Simulation summary

| Compound | Case | Functional | Remark | Switching barrier [meV per formula unit] | Energy of the reversed state relative to the start, with the dopants left in place [meV per formula unit] | Spontaneous polarization (half the charge switched along c) [μC/cm²] |
|---|---|---|---|---|---|---|
| ZrO2 in the polar orthorhombic (Pca2₁) phase with anion-site C (3.12%) and compensating vacancies on 3.12% of the O sites | Zr32C2O60 cell at zero stress, coherent polarization reversal in which polar layers become spacers and vice versa | r²SCAN+rVV10 | not checked against measurements | 45.7 | 44.8 | 44.4 |